crystal & symmetry & method & remark & highest zone-center phonon [cm⁻¹] \\
\hline
Hg3STe2 & Imm2 & BEEF-vdW & without LO-TO splitting & 212 \\